We ran r2SCAN+rVV10 on the reaction OH* + Hthd → thd* + H2O (Hthd = 2,2,6,6-tetramethyl-3,5-heptanedione (enol)) on SiOCH model surface of methylated a-SiO₂ (2.8 Si-CH₃/nm², 1.4 OH/nm²) (1.45 nm² of surface per supercell) (remark: one patch of a glass that a learned potential made; the slab may have a lower form) and found that its net Bader charge of the reacting Si atom at the TS is 3.35 e and its net Bader charge of the reacting H atom at the TS is 0.65 e.